First-principles data

crystal; symmetry; case; functional; remark; result
scandium-doped HfO2, monoclinic P21/c polymorph, 12.5% cation-site substitution, 3.12% of O sites vacant as compensation; -; stress-free, one quasi-random Hf28Sc4O62 cell; DFT (PBEsol); not checked against measurements; one third of the trace of the optical dielectric tensor 4.87
amorphous SiO2 containing one OH for every six silicon atoms (simulated as Si36O75H6); -; reaction Si-O + HF → Si-F + H-O of one molecule with one Si-O bond, at one 1.62 Å bond picked as typical, with the attacked Si bonded to 4 O, and the leaving O to 2 Si at an angle of 131° to the bond; PBE0-D3(BJ) on r²SCAN+rVV10 geometries; "barely checked against measurements; the glass is a bond-switching model; probably about 0.2 eV too low, to judge by coupled cluster on molecules; the attacked bond doesn't fully break"; "saddle-point energy (isolated molecule + pristine glass taken as zero) 1.08 eV; activation energy E_a from the lowest-energy pre-reaction state at the bond 0.73 eV"
quartz (silicon dioxide); P3221, no. 154; Si-site B paired with O-site S, charge -1; r2SCAN meta-GGA; "such values missed their lab check; the frozen core may make Si's shifts 10 to 20% too large"; "Si 2p XPS binding energy shift from the pristine host (initial-state approximation, one atom 2.7 Å away from the defect center) -1.19 eV; Si 2p XPS binding energy shift from the pristine host (initial-state approximation, one atom 3.1 Å away from the defect center) -1.00 eV; Si 2p XPS binding energy shift from the pristine host (initial-state approximation, one atom 3.3 Å away from the defect center) -1.05 eV; Si 2p XPS binding energy shift from the pristine host (initial-state approximation, one atom 3.4 Å away from the defect center) -1.04 eV; Si 2p XPS binding energy shift from the pristine host (initial-state approximation, one atom 3.9 Å away from the defect center) -0.67 eV"
decomposition of adsorbed Ti(HBr)(NH)Br2 to adsorbed Ti(NH)Br2 and adsorbed HBr on N/Ti-terminated TiN(100); -; -; r²SCAN+rVV10//rev-vdW-DF2; "the same calculation in rev-vdW-DF2 missed its lab check; freeing the products takes more than this barrier; a reactant or product has no intact minimum"; activation energy from the adsorbed reactant 0.11 eV